CoVHfSi₂ (I-4m2, #119) was studied in LDA (remark: doubtful), where its atomic volume equals 14 A^3/atom.
Within DD-r²SCANH, C₄H₅N₃O₂ (P1, #1) (+1% uniaxial strain along [010]) is found to have a calculated E_g of 5.0 eV.
Within GW (G0W0@r²SCAN), Bi₃Sr₄Li₄Sb (I4mm, #107) (-0.75% uniaxial strain along [100]) is found to have a calculated lowest direct bandgap of 1.479 eV.
Within r²SCAN+D3(BJ), C₂Cl₄N₃P (Cmcm, #63) (at 6 GPa) is found to have a d_max from Cl to its first coordination shell of 1.951 angstrom and a relative volume change of -19.34 %.
Within PBEsol, Zr₈Ti (P6/mmm, #191) is found to have a bulk elastic modulus of 103 GPa.
PbTiCu₄S₄Se₂ (Cm, #8) was studied in PET-MAD-S 1.6 (machine-learned potential), where its lowest optical phonon frequency at Γ (imaginary shown as negative) equals 47.94 1/cm.
AlGa₄BAs₄Sb₂ (Cm, #8) was studied in r²SCAN+SOC (remark: doubtful: it includes the strain energy of another functional's geometry), where its enthalpy of formation equals -0.3 eV atom⁻¹.
RuMn₄Nb₅ (P4/mmm, #123) (+1% biaxial strain in the (001) plane) was studied in r2SCAN, where its strain perpendicular to the (001) plane equals -0.624 %.